Computed values

crystal  symmetry  theory  smallest first-neighbour distance of antimony [Å]  maximum first-shell bond length around antimony [Å]
Ga4Al3InAs6Sb2  Cm  HSE  2.588  2.709
ordered Ga<sub>0.4</sub>Al<sub>0.6</sub>As<sub>0.2</sub>Sb<sub>0.8</sub>  Cm, #8  HSE  2.644  2.677